Calculated properties

compound	space group	case	theory	cell length a [Å]	cell parameter along the c axis [Å]	mass density [g/cm³]	average nearest-neighbor distance [Å]	minimum first-shell distance around Hf [Å]	largest Hf–ligand distance in the first coordination shell [Å]
HfW3C2	P63/mmc	+1% biaxial strain in the (0001) plane	GGA-PBEsol	3.069	19.59	15.68	2.278	3.030	3.069